Computed values

Q: What does HSE06-D3(BJ)//r²SCAN+rVV10 give for the reaction [C2H3O2]* + Ru(EtCp)2 → EtCp* + [C2H3O2]Ru(EtCp) (Ru(EtCp)2 = bis(ethylcyclopentadienyl)ruthenium) at a full inhibitor layer of acetic acid (bound by AcOH + OH* → C2H3O2* + H2O; 3.4 per nm²) on a-SiO2 with an OH site density of 4.1 sites/nm² (A = 1.45 nm² per cell) (remark: not checked against measurements; from a constrained structure, not a true saddle; one patch of a glass that a learned potential made; the slab has a lower form)?
A: The saddle-point energy relative to the isolated reactants is 2.49 eV and the activation barrier relative to the adsorbed state is 3.34 eV.

Q: What does optB88-vdW//r²SCAN+rVV10 give for the reaction [C5H6O2]H* + Ta(NMe2)5 → [C5H6O2]Ta(NMe2)4* + HNMe2 (Ta(NMe2)5 = pentakis(dimethylamido)tantalum) at a full inhibitor layer of acetylacetone (enol) (bound by Hacac → C5H7O2* + ½ H2; 2.5 per nm²) on Ru(0001) (clean surface) (A = 1.57 nm² per cell) (remark: not checked against measurements; from a constrained structure, not a true saddle)?
A: The saddle-point energy relative to the isolated reactants is -0.33 eV and the activation barrier relative to the adsorbed state is 0.97 eV.

Q: What does r²SCAN+rVV10 give for the reaction Hf(NMe2)4 → Hf(NMe2)3* + NMe2* (Hf(NMe2)4 = tetrakis(dimethylamido)hafnium) at a full inhibitor layer of butanethiol (bound by BuSH → C4H9* + S* + ½ H2; 2.7 per nm²), less one molecule per cell, on W(110) (clean surface) (A = 1.48 nm² per cell) (remark: not checked against measurements)?
A: The saddle-point energy relative to the isolated reactants is -0.64 eV, the activation barrier relative to the adsorbed state is 0.52 eV, the inhibitor-induced shift in transition-state energy (inhibited minus uninhibited surface, each at its best site) is 2.94 eV and the ΔE_rxn (separated reactants → adsorbed products) is -1.50 eV.

Task: estimate the r²SCAN+rVV10 result for the reaction Mo(CO)6 → Mo(CO)5* + CO at a full inhibitor layer of 1-octanethiol (bound by OctSH + OH* → C8H17S* + H2O; 4.5 per nm²) on a-Al2O3 with an OH site density of 7.2 sites/nm² (A = 1.11 nm² per cell) (remark: not checked against measurements; from a constrained structure, not a true saddle; one patch of a glass that a learned potential made; the slab has a lower form).
Answer: saddle-point energy relative to the isolated reactants 3.84 eV and activation barrier relative to the adsorbed state 4.29 eV

Q: What does optB88-vdW//r²SCAN+rVV10 give for the reaction RuO4 → RuO4(H)* (in which the surface's Si-H bond parts, with what it took from the surface in brackets) on (0001)-oriented β-Si3N4 surface exposing 6.0 Si-H sites/nm² and 6.0 NH sites/nm² (A = 1.50 nm² per cell) (remark: r2SCAN+rVV10 missed its lab check on barriers; the path was followed in a higher electronic state)?
A: The saddle-point energy relative to the isolated reactants is -0.14 eV.